First-principles data

According to PET-MAD, by classical dynamics, BaGaSnF$_{7}$ in P$\bar{1}$ (element: F, temperature: 800, vacancies: 0) (remark: an upper limit) has a log10 D*(F) at 800 K (value or upper limit, perfect crystal, universal-potential MD) of -6.74 cm²/s and a log10 of the F-ion conductivity (or its upper bound) at 800 K in the defect-free crystal from MD with a universal machine-learning potential of -1.73 S/cm.
According to PET-MAD, by classical dynamics, Pb$_{3}$CdF$_{8}$ in Pm$\bar{3}$m (element: F, temperature: 800, vacancies: 0) has a log10 D*(F) at 800 K (value or upper limit, perfect crystal, universal-potential MD) of -4.92 cm²/s, a log10 of the F-ion conductivity (or its upper bound) at 800 K in the defect-free crystal from MD with a universal machine-learning potential of 0.28 S/cm and an activation energy for F diffusion in the perfect crystal from MD with a universal potential of 0.28 eV.
According to PET-MAD, by classical dynamics, CsZrSnF$_{7}$ in P$\bar{1}$ (element: F, temperature: 800, vacancies: 0) has a log10 D*(F) at 800 K (value or upper limit, perfect crystal, universal-potential MD) of -5.30 cm²/s, a log10 of the F-ion conductivity (or its upper bound) at 800 K in the defect-free crystal from MD with a universal machine-learning potential of -0.62 S/cm and an activation energy for F diffusion in the perfect crystal from MD with a universal potential of 0.29 eV.
According to PET-MAD, by classical dynamics, ThRb2F6 in Immm (element: F, temperature: 800, vacancies: 0) has a log10 D*(F) at 800 K (value or upper limit, perfect crystal, universal-potential MD) of -5.52 cm²/s, a log10 of the F-ion conductivity (or its upper bound) at 800 K in the defect-free crystal from MD with a universal machine-learning potential of -1.01 S/cm and an activation energy for F diffusion in the perfect crystal from MD with a universal potential of 0.35 eV.
According to PET-MAD, by classical dynamics, KBaNiF$_{7}$ in P2$_{1}$/m (element: F, temperature: 800, vacancies: 0) (remark: an upper limit) has a log10 D*(F) at 800 K (value or upper limit, perfect crystal, universal-potential MD) of -6.21 cm²/s and a log10 of the F-ion conductivity (or its upper bound) at 800 K in the defect-free crystal from MD with a universal machine-learning potential of -0.72 S/cm.
According to PET-MAD, by classical dynamics, BiKF4 in I41/amd (element: F, temperature: 800, vacancies: 0) has a log10 D*(F) at 800 K (value or upper limit, perfect crystal, universal-potential MD) of -4.78 cm²/s, a log10 of the F-ion conductivity (or its upper bound) at 800 K in the defect-free crystal from MD with a universal machine-learning potential of 0.25 S/cm and an activation energy for F diffusion in the perfect crystal from MD with a universal potential of 0.18 eV.
According to PET-MAD, by classical dynamics, ScZrF$_{7}$ in P$\bar{4}$2$_{1}$m (element: F, temperature: 800, vacancies: 0) (remark: from simulated cells that differ widely) has a log10 D*(F) at 800 K (value or upper limit, perfect crystal, universal-potential MD) of -5.81 cm²/s, a log10 of the F-ion conductivity (or its upper bound) at 800 K in the defect-free crystal from MD with a universal machine-learning potential of -1.03 S/cm and an activation energy for F diffusion in the perfect crystal from MD with a universal potential of 0.28 eV.